Calculated properties

r²SCAN+rVV10 gives Fm-3m Au(110) on R-3m NaHF2(01-12) a shortest interatomic distance across the interface of 2.60 Å and an interface dipole of 0.498 eV.
r²SCAN+rVV10 gives a ZrTe(10-11)/MgF2(101) stack, lattice match 2 a shortest interatomic distance across the interface of 2.18 Å and an interface dipole of 0.189 eV.
r²SCAN+rVV10 gives an Ag(100)/ThRh3(100) stack, lattice match 2 a shortest interatomic distance across the interface of 2.81 Å and a Φ(film) − Φ(substrate) of -0.448 eV.
r²SCAN+rVV10 gives Fm-3m TaC(100) on Pnma SrSnO3(001) a shortest interatomic distance across the interface of 1.97 Å and an interface dipole of -0.351 eV.